PdPt4S8 (space group R-3m), at 600 K | r²SCAN | median group speed of heat-carrying modes in the direction of poorest heat conduction: 1.5 km/s | median lifetime of the phonons responsible for heat conduction along the hardest heat-flow direction: 4.0 ps
Ba2BrInO3 (space group P4/nmm), for T = 300 K | r²SCAN | median group speed of heat-carrying modes in the direction of poorest heat conduction: 1.2 km/s | median lifetime of the phonons responsible for heat conduction along the hardest heat-flow direction: 15 ps
AlAuTe (space group C2/m), for T = 300 K | r2SCAN+rVV10 | median phonon group velocity (heat-carrying modes, κ_max direction): 1.3 km/s | median heat-carrier lifetime in the most thermally conductive direction: 18 ps
ordered ZrSe0.5S1.5 (space group C2/m), for T = 300 K | r2SCAN+rVV10 | median group speed of heat-carrying modes in the direction of poorest heat conduction: 1.7 km/s | median lifetime of the phonons responsible for heat conduction along the hardest heat-flow direction: 47 ps
ErNaO2 (space group R-3m), for T = 300 K | r²SCAN | median phonon group velocity (heat-carrying modes, κ_max direction): 2.6 km/s | median heat-carrier lifetime in the most thermally conductive direction: 8.5 ps
Ni2O4Sr (space group P21/m), for T = 600 K | r2SCAN+U | median phonon group velocity (heat-carrying modes, κ_max direction): 2.4 km/s | median heat-carrier lifetime in the most thermally conductive direction: 1.5 ps
Cd2NaP3Zn2 (space group R-3m), for T = 300 K | r²SCAN | median group speed of heat-carrying modes in the direction of poorest heat conduction: 1.7 km/s | median lifetime of the phonons responsible for heat conduction along the hardest heat-flow direction: 45 ps
AgF6RhZn (space group P-31c), for T = 300 K | r²SCAN | median group speed of heat-carrying modes in the direction of poorest heat conduction: 1.2 km/s | median lifetime of the phonons responsible for heat conduction along the hardest heat-flow direction: 5.6 ps